Computed values

| formula | space group | case | functional | remark | result | observed |
|---|---|---|---|---|---|---|
| rhombohedral Mg1 Se2 Te3 Zn4 | R3m, No. 160 | - | PBEsol | - | hole mass (harmonic mean over directions) 0.240 m_e | - |
| monoclinic Mo1 Ru2 Si4 Ti1 | Pm, No. 6 | - | MACE-MPA-0 (machine-learned potential) | - | bulk modulus 179 GPa | - |
| trigonal Cd3 Mg1 S3 Se1 | P3m1, No. 156 | +1.2% (0001) biaxial strain | r²SCAN | - | strain normal to the (0001) plane -1.121 % | - |
| orthorhombic Al3 Ga1 P3 Sb1 | Pmm2, No. 25 | - | r²SCAN | - | formation energy -0.51 eV/atom | - |
| Hf4ZnP | I422 | - | v2-sregTM | - | density of states within about 0.2 eV of the Fermi level 0.806 states/eV per atom | - |
| Co2GaGe | Fm-3m | +4.5% biaxial strain in the (001) plane, other dimensions held | rev-vdW-DF2 | - | computed band gap 0.00 eV | - |
| orthorhombic Cu1 Pt1 Ru1 Ta1 | Pmmm, No. 47 | - | r²SCAN | - | formation energy -0.42 eV/atom | - |
| In2B3P4As | R3m | - | PET-MAD-S 1.6 (machine-learned potential) | - | shear modulus (Hill average) 46.74 GPa; Young's modulus (Hill average) 120.3 GPa; elastic constant C11 149.3 GPa; elastic constant C12 35.23 GPa; elastic constant C13 70.09 GPa; elastic constant C33 238.5 GPa | - |
| trigonal Cu1 H6 Ir1 K2 | P-3m1, No. 164 | - | GW (G0W0@r2SCAN) | - | computed band gap 3.31 eV | - |
| tetragonal Au3 Hf2 Rh1 | P4mm, No. 99 | - | LDA | - | density of states within about 0.2 eV of the Fermi level 0.461 states/eV per atom | - |
| cubic Mn3 Ru1 | Pm-3m, No. 221 | - | GAM | doubtful | Poisson's ratio (Hill average) 0.253; longitudinal speed of sound in a polycrystal 7.043 km/s; transverse speed of sound in a polycrystal 4.049 km/s; elastic Debye temperature 593.8 K | - |
| trigonal C6 Nb1 Ta3 Ti2 | P3m1, No. 156 | - | r²SCAN | - | density of states within about 0.4 eV of the Fermi level 0.300 states/eV per atom | - |
| monoclinic Cu2SiS3 | Cc, No. 9 | under uniaxial strain of +3.6% in the [001] direction | PBEsol | - | energy relative to the unstrained cell 7.099 meV/atom; uniaxial stress, positive in tension 3.740 GPa | - |
| monoclinic Ta1 Ti2 W5 | C2/m, No. 12 | - | LDA | doubtful: it includes the strain energy of another functional's geometry | formation energy -0.07 eV/atom | - |
| monoclinic Bi2 La1 Y1 | C2/m, No. 12 | - | LDA | - | density of states within about 0.4 eV of the Fermi level 0.188 states/eV per atom | - |
| Ta4Zr2C3 | P31m | - | HSE06 | - | density of states within about 0.2 eV of the Fermi level 0.577 states/eV per atom | - |
| orthorhombic Mg1 S1 Se1 Zn1 | Pmm2, No. 25 | +2% (001) biaxial strain | HSE06 | - | volume 23.2 Å³/atom | - |
| rhombohedral Ba1 Cs1 N3 O6 | R3, No. 146 | in the unit cell of CsCaN3O6 | r²SCAN | - | lowest optical phonon at the zone centre (negative if imaginary) 52.88 cm⁻¹; mean electronic relative permittivity 2.806; long-wavelength refractive index (mean over directions) 1.675; birefringence (extraordinary less ordinary index) 0.070 | - |
| monoclinic Br4 Cl2 In1 Rb1 Sn1 | C2, No. 5 | -0.8% (001) biaxial strain | PET-OMat-S (machine-learned potential) | - | energy relative to the unstrained cell 0.387 meV/atom; mean in-plane stress, positive in tension -0.202 GPa | - |
| NbW2Pt3 | P4/mmm | - | PBEsol+SOC | - | density of states within about 0.2 eV of the Fermi level 0.717 states/eV per atom | - |
| tetragonal Ge1 Hf2 Sb3 | P-4m2, No. 115 | - | mBEEF | - | volume 21.4 Å³/atom | - |
| CaBi2O4 | R-3m | - | r2SCAN+rVV10 | - | lowest optical phonon at the zone centre (negative if imaginary) 45.22 cm⁻¹ | - |
| SnCl3 | R-3 | - | optB88-vdW | - | formation energy -1.01 eV/atom | - |
| monoclinic K3 S1 Sc3 Se2 Te3 | Cm, No. 8 | - | r2SCAN+D3(BJ)-ATM | doubtful: it includes the strain energy of another functional's geometry | energy of mixing from KScSeTe and KScSTe in the R3m structure 0.785 meV/atom | - |
| KLi2Cu3P2 | R-3m | - | r2SCAN+rVV10 | - | volume 17.2 Å³/atom | - |
| trigonal Al3 As2 In1 N2 | P3m1, No. 156 | P = 10 GPa | HISS | - | volume 15.9 Å³/atom | - |
| monoclinic Al1 Cd1 N3 Si1 | P21, No. 4 | - | HSE06 | - | lattice constant a 5.557 Å; lattice constant b 5.050 Å; lattice constant c 5.566 Å; density 5.136 g/cm³; mean distance to the nearest neighbour 1.845 Å; β of the conventional cell 119.9 ° | - |
| A15 Nb3Bi | - | - | rev-vdW-DF2 | - | computed band gap 0.00 eV | band gap 0 eV (A15, a metal, no gap) |
| tetragonal K2 O4 Te1 | I-42m, No. 121 | - | LDA | - | formation energy -1.53 eV/atom | - |
| orthorhombic Hf2 Mg3 Ni6 Zr1 | Immm, No. 71 | - | r2SCAN+rVV10 | - | volume 14.6 Å³/atom | - |
| monoclinic Ag1 Hg1 Mg2 Zn2 | C2/m, No. 12 | - | HISS | without LO-TO splitting | highest zone-center phonon 249 cm-1 | - |
| NaBrF2 | P63/mmc | -1.5% uniaxial strain along [0001], other dimensions held | r²SCAN | - | computed smallest direct gap 2.018 eV | - |